Simulation summary

[HSE06 on r2SCAN geometries] non-crystalline In–Ga–Zn oxide with [In]:[Ga]:[Zn] = 1:2:1, In atom (bonded to 6 O at 2.09 to 2.52 Å), quenched structure 8, no defects (remark: such values missed their lab check, which had only other elements; a learned potential made the glass): ¹¹⁵In nuclear quadrupole coupling constant (C_Q) = 214 MHz
[r2SCAN+rVV10] O dangling bond with two Hf back bonds close to the interface of amorphous HfO₂ on monolayer MoS₂, 1.5 Å into the amorphous HfO2 from interface 2, total charge 0, reaction: O-H + H′2 → O-H′ + HH′ (remark: one path at one site in one model; may include a change elsewhere in the stack; only H's modes are counted; not checked against measurements): zero-point energy contribution to the forward reaction barrier for hydrogen (¹H) = -0.083 eV, zero-point correction to the forward migration or reaction barrier for ²H = -0.058 eV, ZPE correction to the reverse activation energy (H) = -0.089 eV, zero-point correction to the reverse barrier with deuterium = -0.063 eV, ZPE correction to the reaction energy (H) = 0.006 eV, ΔE_ZPE (reaction, D) = 0.005 eV
[r2SCAN+rVV10] clean AlAs(110), neutral Se atom on As's site, 1.36 nm² cell: Bader charge of the Se atom in the top atomic layer = -1.56 e, q_Bader(Se), second atomic layer = -1.63 e, net atomic charge of Se from Bader analysis, third layer = -1.61 e, Bader charge of the Se atom in the fourth atomic layer = -1.60 e, sixth-layer Se Bader charge = -1.60 e
[optB86b-vdW] a parallel bilayer of WSi2N4 sliding from AbBcBbA BcCaCcB to AbBcBbA CaAbAaC stacking, at -4% biaxial strain, sites lettered from the bottom, anions in capitals (remark: not checked against measurements): Frenkel-Kontorova shear soliton energy = 1.447 eV/nm, energy per unit length of a tensile strain soliton (FK model) = 2.508 eV/nm, domain wall width w_tensile (FK model) = 15.04 nm
[TASK] substitutional Sn on the Si site near the Si₃N₄ surface covered with SiO₂, site with 1 N and 3 O neighbors in amorphous SiO₂, 1.2 Å away from interface 2 (remark: one site in one model; shallow levels aren't counted): lowest-formation-energy charge state with the Fermi level at the valence band edge of amorphous Si₃N₄ = 0.00 e, q(E_F = E_CBM), a-Si₃N₄ = -2 e
[LAK ΔSCF on r2SCAN geometries] non-crystalline In–Ga–Zn oxide with [In]:[Ga]:[Zn] = 2:3:1, Ga atom (neighbours O at 1.82, 1.82, 1.84 and 1.93 Å; nearest metal Ga at 3.27 Å; 2.44 Å from the defect) at interstitial H (charge +1; as a hydroxyl; nearest metals Ga at 2.4 Å, Ga at 2.7 Å, Ga at 2.7 Å, Ga at 3.4 Å and In at 3.5 Å) (remark: not checked against measurements; a learned potential made the glass; without the cell's charged background, about 0.2 eV higher per unit of positive charge): core-electron binding energy shift ΔCEBE of Ga 2p from the Ga mean in the defect-free film = 0.20 eV
[RPBE//rev-vdW-DF2] adsorbed N atom on the Si-terminated NbSi₂(101̄2) surface precovered with 3.9 Cl atoms/nm², periodic surface cell of 1.53 square nanometres (remark: the same calculation in rev-vdW-DF2 missed its lab check on clean surfaces; the surface itself rearranges): change in E_ads with respect to the pristine surface (positive = less strongly bound) = -0.16 eV
[DFT-r2SCAN] YSi in Cmcm, No. 63, interstitial nitrogen atom neighboring an yttrium vacancy (Nᵢ–V_Y), in a hole beside the vacant site (remark: not checked against measurements; probably only metastable against splitting into two defects): formation energy relative to the most stable N site in the extreme Y-rich limit, where a native defect has zero formation energy = 5.12 eV, formation energy relative to the most stable N site in the extreme Si-rich limit, where a native defect has zero formation energy = 1.01 eV, formation energy above that of the most favorable N site, for chemical potentials at the middle of their allowed range = 2.76 eV
[PBE0-D3(BJ)//ωB97X-D3(BJ)] the gas-phase abstraction MoCp2Cl2 + SiH3 → MoCp2Cl + SiH3Cl (remark: the same calculation in ωB97M-V missed its lab check on transition metals' reaction enthalpies): enthalpy change from reactants to products at 298 K = -163.8 kJ/mol
[r2SCAN+rVV10] amorphous phase of GeSe₂, reaction Ge-Se + HCl → Ge-Cl + H-Se of one molecule with one Ge-Se bond, before reaction, molecule adjacent to a single bond of length 2.5 Å selected for low TS energy, target Ge bound to 3 Se, departing Se bound to 2 Ge with a bond angle of 93° (remark: a learned potential made the glass): r(Ge_attacked–Se_leaving) = 2.51 Å, distance between the attacked Ge and the Cl of the molecule = 7.86 Å, d(Cl_molecule–H_transferred) = 1.29 Å, d(Se_leaving–H_transferred) = 5.74 Å
[r2SCAN+rVV10] calcium- and zirconium-codoped wurtzite AlN, with 8.33% and 8.33% of cation sites occupied, respectively, (0001) film, ε_xx = ε_yy = -2%, single SQS cell (Al₄₀Ca₄Zr₄N₄₈), lowest unconstrained switching pathway found, 48 f.u. switched (remark: not checked against measurements): ferroelectric switching energy barrier = 79.9 meV per formula unit
[RPBE on rescaled r2SCAN geometries] TaP in I4₁md, No. 109, free-standing (001) nanofilm (thickness 1.14 nm), asymmetric slab of 8 atomic layers, ordered H adlayer (9 atoms/nm²) on the Ta-terminated top surface, 300 K, transport along the higher-conductivity in-plane <100> direction (remark: not checked against measurements): G_ball/W = 6.70 G₀/nm, ballistic electrical conductance divided by cross-section area = 0.452 ×10¹⁵ S/m², bulk-normalized ballistic conductance per area = 8.97, σ/σ_bulk in the constant relaxation time approximation with τ = τ_bulk = 6.87
[DD-PBE0 on HSE06 geometries] 4H-SiC, substitutional molybdenum on the silicon site (MoSi), 4H polytype, charge 0, spin 1, on the quasi-cubic site of Si, about C3v symmetry, nucleus: C with 3 Si at 1.86 to 1.87 Å and 1 Mo at 2.02 Å, 2.02 Å from the atom with the most spin, mean of 3 alike: ¹³C isotropic hyperfine parameter a_iso = -11.5 MHz, ¹³C anisotropic hyperfine parameter b (A∥ = a + 2b) = 0.61 MHz, spin density integrated over the atom's Voronoi cell = 0.037 electrons
[B3LYP-D4/C-PCM with 12 explicit outer waters] [Ir(C₃H₂O₄)(H₂O)₄]⁺ cation in water, octahedral, singlet, ligand bound by 2 carboxyl O; ligand, in any protonation state: malonate: average bond distance between Ir and the carboxyl O of the ligand = 2.029 Å, mean Ir–O(water) bond distance = 2.071 Å, number of H-bonds donated to outer-shell waters = 8, n_HB accepted from outer-shell waters = 3
[LAK with a full core hole on r2SCAN geometries] InGaZnO₄ (amorphous, quench rate = 3 K/ps), O atom (neighbours Ga at 1.81 Å (which has 4 O), Ga at 1.94 Å (5 O), In at 2.29 Å (6 O), In at 2.29 Å (6 O)), quenched structure 8, no defects, broadening of 1 eV, energy axis shifted so the ZnO peak matches experiment (remark: such values missed their lab check; a learned potential made the glass): O K-edge absorption threshold (taken at a cross-section of 0.25 Mb) = 532.57 eV, centre of gravity of the oxygen K-edge X-ray absorption spectrum over 528–548 eV = 538.96 eV, location of the 1st of 2 maxima in the O K-edge absorption cross-section = 535.5 eV, energy of the 2nd of 2 peaks in the O K-edge XANES = 537.8 eV
[DFT-r2SCAN] a-Ga-Zn-O (cation ratio Ga:Zn = 1:2), O atom (bonded to 4 Zn; 3.52 Å from the defect) at interstitial H (charge -1; as H on metal; nearest metals Zn at 1.7 Å, Ga at 1.7 Å, Zn at 2.7 Å, Zn at 3.0 Å and Zn at 3.1 Å) (remark: not checked against measurements; a learned potential made the glass; usually not the lowest form at this charge; without the cell's charged background, about 0.2 eV higher per unit of positive charge; with the core hole its sign may differ): initial-state contribution to the O 1s binding energy shift from the average over O atoms in the defect-free film = 0.16 eV, initial-state O 1s core-level binding energy shift relative to the same atom in the defect-free structure = -0.02 eV
[r2SCAN+rVV10 on rev-vdW-DF2 geometries] bare Al(111), ordered monolayer of the sulfonic acid C4H10O3S (R-SO3H → RSO3* + ½ H2, R = butyl), 3.63 molecules per nm², 1 per cell (remark: not checked against measurements; a thicker slab binds a little more weakly): ΔE_rxn per molecule (vs uncoated surface + gas, negative if favourable) = -2.43 eV
[r2SCAN+rVV10] amorphous phase of La₂Hf₂O₇, reaction La-O + NH3 → La-NH2 + H-O of one molecule with one La-O bond, at one 2.41 Å bond picked for a low transition state and for a low product, with the attacked La bonded to 6 O, and the leaving O to 1 Hf and 2 La at angles of 86° and 117° to the bond, in the product (remark: a learned potential made the glass; other bonds change too): QTAIM charge of the attacked La center = 2.13 e, Bader charge q(O) of the leaving atom = -1.34 e, Bader charge of the molecule-derived N = -1.39 e, atoms-in-molecules (AIM) net charge of the transferred hydrogen = 0.60 e
[r2SCAN+rVV10] W(110) with a (2×1) half-layer of O in threefold hollows, band of the Hf-Cl stretch of Cl bonded to Hf (one mode per cell) at the reacting site after the step HfCl4 → HfCl3* + Cl*, slab model with a cell area of 1.1 nm² (remark: not checked against measurements; the product may have lower forms): infrared band strength per cell for out-of-plane polarisation = 47 km/mol
[rev-vdW-DF2] dissociation step *CHC → *CH + *C on the (110) facet of RuAl terminated by both Al and Ru: carbon–carbon distance in the transition structure (bond being broken) = 2.04 Å, magnitude of the TS imaginary frequency with the slab atoms held fixed = 356 1/cm, Bader charge on the adsorbate in the transition state (net) = -1.79 e, change in forward activation energy on including zero-point energy = -0.06 eV
[DFT-HSE06] bixbyite In2O3 in Ia-3, Hg on In's site, charge 0, spin 1/2, on the In site with 6 O at a mean 2.19 Å, about C2 symmetry, nucleus: O with 3 In at 2.17 to 2.22 Å and 1 Hg at 2.25 Å, 2.81 Å from the atom with the most spin, mean of 2 alike: p-projected spin magnetization within the atom's PAW sphere = 0.146 electrons
[DFT-r2SCAN] As_2O≡Ga• centre near the interface of Al₂O₃ on cation-terminated In₀.₅Ga₀.₅As(001), 0.5 Å into the In0.5Ga0.5As from interface 1, the upper cation-terminated (001) face of In0.5Ga0.5As against Al2O3, total charge 0, reaction: Ga• + HF → Ga-F + H (remark: one path at one site in one model; the released atom ends up bonded, not free; an end point may not be fully relaxed; more than one step, with one saddle converged; not checked against measurements): apparent activation energy relative to the separated neutral dangling bond and gas-phase HF = 0.18 eV
[ωB97M-V//r2SCAN+rVV10] H-terminated Si(001)-(2×1) except at the reaction site, reaction P(SiH3)3(g) → P(SiH3)2* + SiH3* (dissociative adsorption) at neighbouring atoms of two dimers in one row (bare Si and bare Si), 2.36 nm² simulation cell (remark: not checked against measurements): E_ads before reaction (negative = bound) = -1.83 eV, reaction energy from separated reactants to product = -3.25 eV
[ωB97X-D3(BJ)] exit-channel complex of the gas-phase MoO(CH₃)Cl₃ + Al(CH₃)₃ → MoO(CH₃)₂Cl₂ + Al(CH₃)₂Cl ligand exchange, S = 0: relative entropy at 298 K and 1 bar (vs. separated reactants) = -181.9 J/(mol K), additional inter-reactant Cl–Al bond distance = 2.36 Å, Mayer bond order of the additional Cl–Al bond between the two reactants = 0.48, net Hirshfeld charge on the first reactant moiety = 0.06 e
[r2SCAN+rVV10] a single Al adatom on Ru(0001) under 3% of biaxial tension: distance to the closest Ru atom at the transition state for the easiest surface hop = 2.39 Å, z_TS − z_top(clean) for the lowest-barrier hop = 1.83 Å, Bader charge at the transition state for the most favourable hop = 1.07 e, magnitude of the Hirshfeld atomic spin population N↑ − N↓ of the adatom at the easiest hop's saddle point = 0.00 μ_B
[r2SCAN on HSE06 geometries] GaN, substitutional palladium on the gallium site (PdGa), charge -1, spin 1, about Cs symmetry, nucleus: N with 3 Ga at 1.90 to 1.91 Å and 1 Pd at 2.14 Å, 2.14 Å from the atom with the most spin (remark: in a test radical the isotropic part was over 25% off the all-electron value): ¹⁴N isotropic hyperfine coupling constant = 19.1 MHz, axial part b of the ¹⁴N hyperfine interaction (A∥ = a_iso + 2b) = 5.42 MHz
[HSE06 on r2SCAN geometries] non-crystalline In–Ga–Zn oxide with [In]:[Ga]:[Zn] = 1:1:4, O atom (of a hydroxyl; neighbours Zn at 2.05 Å (which has 4 O), Zn at 2.12 Å (5 O), Zn at 2.13 Å (5 O); H at 0.965 Å; 0.97 Å from the defect) at interstitial H (charge -1; as a hydroxyl; nearest metals Zn at 2.5 Å, Zn at 2.5 Å, In at 2.7 Å, Zn at 2.7 Å and Zn at 2.8 Å) (remark: such values missed their lab check; a learned potential made the glass; metals trap two of the electrons, and in HSE06 such forms are almost never as stable as charge +1; includes a lasting rearrangement of the glass): C_Q(¹⁷O) = -7.38 MHz, electric-field-gradient (EFG) asymmetry η = 0.35
[HSE06 (relaxed in HSE06)] interstitial O in amorphous In-Ga-Zn-O with an In:Ga:Zn atomic ratio of 1:3:2, where the defect of charge 0 is a peroxide species, first O coordinated to Ga at 1.92 Å and Zn at 2.12 Å, second to Ga at 1.89 Å and Zn at 2.00 Å, E_F at the bottom of the conduction band, with respect to 1/2 O₂ (remark: a learned potential made the glass; not checked against measurements, and a related check on crystals missed; one site in one model; includes a lasting rearrangement of the glass): defect formation energy E^f[X^q] for q = -2 = -1.36 eV
[RPBE on r2SCAN+rVV10 geometries] a shorted capacitor of polar (Pca21) ZrO2 (001) between N-ended TiN(111) electrodes, 8 cation planes thick, rock-salt TiN strained to fit the film, abrupt single-domain model, polarization counted from cubic fluorite (remark: the same calculation in r2SCAN+rVV10 missed its lab check; an electrode reconstructed; includes any change in the interface's bonding): n-type SBH difference between polarization states (away from minus toward the electrode) = -1.54 eV
[RPBE on r2SCAN geometries] substitutional Re on the Ni site in amorphous Ni₅₅W₄₅, sample mean, one value per site (remark: not checked against measurements; a learned potential made the glass; only 2 sites gave a value; sites were chosen for an easy hop of the host's atom): dopant–vacancy pair binding energy, adjacent Ni vacancy, positive if attractive = -0.01 eV
[PBEsol on HSE06 geometries] polar orthorhombic HfO₂ in Pca2₁, No. 29, substitutional lanthanum on the hafnium site neighboring substitutional magnesium on the hafnium site (LaHf–MgHf), charge 0, spin 1/2, about C1 symmetry, nucleus: O with 2 Hf at 2.03 Å and 1 La at 2.37 Å, 2.54 Å from the atom with the most spin (remark: the electron may be partly the host's own): isotropic ¹⁷O hyperfine constant A_iso = -9.42 MHz, A_dip(¹⁷O) (A∥ = A_iso + 2A_dip) = -19.5 MHz, spin density integrated over the atom's Voronoi cell = 0.125 electrons
[r2SCAN+rVV10] otherwise clean GaAs(001)-c(4×4)α, reaction C(CH3)3* → H* + CH2C(CH3)2(g) (β-hydride elimination; the group's β H atom goes to a surface Ga atom that is two bonds from its site) at the two atoms of one dimer (Ga-C(CH3)3 and bare As), middle dimer of the dimer group, 1.28 nm² slab cell (remark: not checked against measurements): activation energy = 1.79 eV, reverse barrier from the adsorbed products = 1.16 eV